Ni(CO)3 on Ni/Si-terminated NiSi(111) with 5.2 preadsorbed Si atoms per nm², 1.16 nm² cell by rev-vdW-DF2 -> shortest bond from adsorbate Ni to surface Si 2.33 Å, longest Ni-C bond length within the adsorbate 1.82 Å, C-O bond length within the adsorbate 1.15 Å
reaction of the silicon oxynitride model cluster Si(OSiH3)2(NH2)-NHSiH3 with aqueous OH⁻ to break the Si–N bond, 3 further explicit waters, etchant at 1 mol/L, associative path by ωB97M-V/SMD//B3LYP-D4 (remark: this method missed its lab check; probably overstates the barrier, as another protonated group would leave first; ωB97M-V's Si-N barriers are far below those from measured etch rates) -> Gibbs energy barrier at 25 °C (largest rise from the reactants or any minimum reached first, even off the path) 56.3 kJ/mol, log10 of the Eyring rate per bond in s⁻¹ (25 °C, 1 mol/L of etchant) 2.9
the gas-phase reaction HfFCl3 → HfFCl2 + Cl by r2SCAN-D4//PBE0-D3(BJ) (remark: not checked against measurements) -> bond dissociation enthalpy at 298 K 507.1 kJ/mol
gas-phase reaction Ge(CH2Ph)Cl3 → GeCl3 + CH2Ph by ωB97M-V//PBE0-D3(BJ) in PySCF -> bond dissociation enthalpy at 298 K 283.3 kJ/mol
gaseous InBr3(CO) by PBE0-D3(BJ) -> In-Br distance (centre to ligand) 2.452 Å, In-C distance (centre to ligand) 2.613 Å, intrinsic atomic orbital charge on the central In 0.74 e, Bader charge on the central In 1.46 e
amorphous gallium-zinc oxide (5:1 Ga:Zn), O atom (neighbours Ga at 1.88 Å (which has 4 O), Ga at 1.92 Å (3 O), Ga at 1.92 Å (5 O); 2.74 Å from the defect) at an O vacancy (charge +1; the missing O was bonded to 2 Ga and 1 Zn; nearest metals Ga at 1.6 Å, Zn at 2.0 Å, Ga at 2.5 Å, Ga at 2.8 Å and Ga at 3.2 Å) by r2SCAN (remark: not checked against measurements; a learned potential made the glass; this form is never the stable one in HSE06) -> isotropic ¹⁷O hyperfine coupling -76.3 MHz, principal ¹⁷O hyperfine value (smallest in size) -65.5 MHz, principal ¹⁷O hyperfine value (middle in size) -65.9 MHz, principal ¹⁷O hyperfine value (largest in size) -97.5 MHz
bare (-111) surface of monoclinic HfO2, etch step CF3I(g) → CF3 (on 1 Hf and 1 O) + I (on 2 Hf) (CF3I breaking its C-I bond), 1.31 nm² cell by transition-state theory on HSE06-D3(BJ)//r2SCAN+rVV10 (remark: not checked against measurements) -> log10 of the rate of crossing the barrier in s⁻¹ (from the gas at 1 Torr, per free site, 25 °C) -21.6, log10 of the rate of crossing the barrier in s⁻¹ (from the gas at 1 Torr, per free site, 250 °C) -11.8, log10 of the rate of crossing the barrier in s⁻¹ (from the gas at 1 Torr, per free site, 600 °C) -6.4, log10 of the rate constant of crossing the barrier in s⁻¹ (from the adsorbed state, 25 °C) -21.6, log10 of the rate constant of crossing the barrier in s⁻¹ (from the adsorbed state, 250 °C) -6.8, log10 of the rate constant of crossing the barrier in s⁻¹ (from the adsorbed state, 600 °C) 1.0
normal spinel magnesium aluminate, Ba_Mg, with the pure elements as reservoirs by HSE06 (remark: not checked against measurements) -> formation energy with Fermi level in mid gap 4.04 eV, most stable charge with Fermi level in mid gap 0.00 e, formation energy with Fermi level at valence band top (charge +2) 2.48 eV, formation energy with Fermi level at valence band top (charge +1) 3.25 eV, formation energy with Fermi level at valence band top (charge 0) 4.04 eV
bare TiN(100) surface, C atom (bonded to 3 H and C) of intact adsorbed BuNH2, coverage 0.86 per nm² by r2SCAN ΔSCF on r2SCAN+rVV10 geometries (remark: not checked against measurements; the hole is probably overscreened in this small cell) -> core-level C 1s binding-energy shift (relative to C bonded to 3 H and C in gaseous BuNH2, after adding the adsorbate-free surface's work function) -1.51 eV, final-state (screening) part of the C 1s shift (relative to C bonded to 3 H and C in gaseous BuNH2, after adding the adsorbate-free surface's work function) -2.11 eV
ruthenium (No. 194), free-standing 0.43 nm thick (0001) film, 2 atomic layers, 300 K, current along [11-20] by r2SCAN (remark: not checked against measurements) -> ballistic conductance per width 8.71 G₀/nm, ballistic conductance per cross-sectional area 1.58 ×10¹⁵ S/m², ratio to the bulk's ballistic conductance per area 1.08, ratio to the bulk's conductivity (at the same constant relaxation time) 0.796
non-crystalline In–Ga–Zn oxide with [In]:[Ga]:[Zn] = 2:1:1, H atom (of a hydroxyl; nearest O at 0.996 and 1.68 Å; its O has Zn at 2.02 Å (which has 4 O), Zn at 2.09 Å (5 O), In at 2.17 Å (6 O)) at interstitial H (charge +1; as a hydroxyl; nearest metals Zn at 2.4 Å, In at 2.6 Å, Zn at 2.6 Å, Ga at 2.7 Å and In at 2.8 Å) by HSE06 on r2SCAN geometries (remark: such values missed their lab check, which had only other elements; a learned potential made the glass; includes a lasting rearrangement of the glass) -> quadrupole coupling C_Q of ²H 0.199 MHz, field-gradient asymmetry η 0.03
α-quartz SiO2(0001) with 9.7 geminal silanols per nm², etch step (*O)Si(OH)3 + H2O(g) + H2O(g) → *OH + H2O(g) + Si(OH)4(g) (H2O breaking the last Si-O back bond, with a second H2O as the proton's relay; once the site has reacted with 1 H2O), 1.44 nm² cell by HSE06-D3(BJ)//r2SCAN+rVV10 (remark: not checked against measurements; a better way to the gas may need less) -> desorption energy of both gaseous products 2.17 eV
gas-phase dissociative ionization e⁻ + InMe(OH2) → InMe⁺ + H2O + 2 e⁻ by r2SCAN-D4//ωB97X-D3(BJ) (remark: not checked against measurements) -> thermochemical threshold energy at 0 K 7.52 eV
In at the coincidence-lattice interface between Cu(111) and Si-terminated 3C-SiC(111), substituting for Cu 1.2 Å from the interface plane, one solute atom per 0.72 nm², matched at 13:9 surface cells, rotated by 13.9°, SiC strained by -1.4% and -1.4% by r2SCAN (remark: not checked against measurements; an idealized interface, with no sites tried inside the SiC) -> segregation energy from a substitutional site in bulk Cu (negative if bound) 0.00 eV
TaF5 on unpassivated, bare Cu(111), coverage 1.14 per nm², intact by r2SCAN+rVV10 -> net Bader charge on the adsorbate -0.30 e, work function change on adsorption 0.41 eV
amorphous Si3N4 with 4.3 NH2 and 4.3 NH per nm², MoO2Cl2 adsorbed on a full inhibitor layer of benzenethiol (bound by PhSH + NH2* → C6H5S* + NH3; 3.4 per nm²), less one molecule per cell,, 1.16 nm² cell by ωB97M-V//r2SCAN+rVV10 (remark: not checked against measurements; one patch of a glass that a learned potential made; the slab has a lower form) -> molecular adsorption energy (negative if bound) -1.00 eV